DFT results

| formula | space group | system | theory | remark | result |
|---|---|---|---|---|---|
| initially bare rutile SnO2(110), after replacing 1.6 O per nm² by 2 F each | - | reaction O(surface) + F2(g) → 2 F(surface) + 1/2 O2(g), 1.29 nm² cell | r2SCAN+rVV10 | not checked against measurements; sensitive to the slab's thickness | coverage-averaged reaction energy, 0 → this coverage -5.38 eV |
| formation of [WO2(C6H5O)(OH)2]⁻ from [WO3(OH)]⁻ and C6H6O in water | - | ligand, in any protonation state: phenolate | ωB97M-V/SMD//B3LYP-D4 with 12 explicit outer waters | not checked against measurements, and ωB97M-V/SMD's mean absolute error on binding constants is 2.5 log units | log10 equilibrium constant (25 °C) -1.2; standard Gibbs free energy change for the reaction at 25 °C 6.8 kJ mol⁻¹ |
| antipolar orthorhombic (Pbca) Hf0.5Zr0.5O2 with Sc on 12.5% of the cation sites and compensating vacancies on 3.12% of the O sites | - | clamped to the polar phase's (111) plane at -2% biaxial strain, in its own lowest orientation, one quasi-random Hf14Zr14Sc4O62 cell | HSE06 on r2SCAN+rVV10 geometries | not checked against measurements | computed electronic band gap (counting any defect levels) 5.22 eV |
| reaction Al(CH3)3* → Al(CH3)2* + CH3* on Al/Ni-terminated NiAl(110) precovered with 3.0 (EtCp) per nm² | - | 1.64 nm² surface supercell | RPBE//rev-vdW-DF2 | the saddle has no imaginary mode on a rigid slab; the layer rearranges into a higher form than its reference, and a lower one may exist; it binds differently on the clean surface; the clean surface's cell may differ in width | ETS(covered) − ETS(clean), both relative to the gas phase 0.55 eV |
| W GB diffusion in fcc Rh (along the Σ3(111)[1-10] STGB) | - | - | GGA-PBEsol | the same calculation in r2SCAN missed its lab check | activation energy for migration of the W–vacancy pair on Rh sites along [1-10] 2.28 eV; activation energy for migration of the W–vacancy pair on Rh sites along [11-2] 2.28 eV |
| carbon ingress at the Si/Ti-terminated (0001) face of Ti5Si3 | - | carbon at 2.1 atoms per nm², moving from its lowest energy minimum at depths up to 2.15 Å to its lowest at depths of 2.15 to 4.3 Å | RPBE + harmonic transition-state theory on rescaled rev-vdW-DF2 geometries and vibrations | not checked against measurements | common logarithm of the first-order rate constant (s⁻¹) at 200 °C -23.7; common logarithm of the first-order rate constant (s⁻¹) at 300 °C -17.3; common logarithm of the first-order rate constant (s⁻¹) at 400 °C -12.8 |
| reaction Ti(N(CH3)2)3Cp(g) + 2 SiH3Cl(g) → TiSi2(s) + CpH(g) + 3 CH3NCH2(g) + 3 H2(g) + 2 HCl(g) | - | - | RPBE//rev-vdW-DF2 | this method missed its lab check, putting depositions too far uphill | reaction energy without zero-point or thermal corrections 4.43 eV; Gibbs free energy change at 200 °C for gaseous reactants and products each at 1 bar -0.04 eV; Gibbs free energy change at 300 °C for gaseous reactants and products each at 1 bar -0.85 eV; Gibbs free energy change at 400 °C for gaseous reactants and products each at 1 bar -1.66 eV |
| dissociation of adsorbed cyclo[C(CHO)CHCHCHCH] into cyclo[C(CO)CHCHCHCH]* and H* on Ir(100) | - | - | rev-vdW-DF2 | not checked against measurements | ΔrE for separately adsorbed species -0.18 eV |
| WN | Pm-3m | dissolved Sb, rich limits set by the pure elements or spontaneous vacancies, ignoring other compounds | r²SCAN | not checked against measurements | W-rich equilibrium activation enthalpy of interstitial diffusion, with its most stable site as the zero of energy 5.22 eV; N-rich equilibrium activation enthalpy of interstitial diffusion, with its most stable site as the zero of energy 6.18 eV |
| TiSi | Pnma, no. 62 | free-standing (001) nanofilm (thickness 1.75 nm), [100] transport at 300 K, slab of 28 atomic layers, each face cut at a mixed Si–Ti layer 1.13 Å above the next such layer | PBEsol on rescaled r2SCAN geometries | not checked against measurements | width-normalised ballistic conductance for a chemical potential shift of -0.2 eV 6.00 G₀/nm; width-normalised ballistic conductance for a chemical potential shift of -0.1 eV 5.05 G₀/nm; width-normalised ballistic conductance for a chemical potential shift of +0.1 eV 4.83 G₀/nm; width-normalised ballistic conductance for a chemical potential shift of +0.2 eV 4.78 G₀/nm |
| interstitial C at the coincidence interface of tetragonal MoSi2(110) with O-terminated α-quartz SiO2(0001) | - | most stable interstitial site, one solute atom per 1.59 nm², matched at 9:7 surface cells, rotated by 19°, SiO2 strained by 4.4% and 4% | r²SCAN | not checked against measurements; an idealized interface, with no sites tried inside the SiO2; the partner has distorted | segregation energy, E_seg, with the solute at an interstitial site in bulk MoSi2 as reference (negative for attraction) -4.53 eV |
| Mo((CH3)3CN)2(N(CH3)2)2 adsorbed on Mo(110) precovered with 24.0 B per nm² | - | 1.75 nm² cell | rev-vdW-DF2 | this method missed its lab check on clean surfaces; the search may have missed a lower arrangement of the layer | E_ads − E_ads(clean surface), positive if weaker 0.41 eV |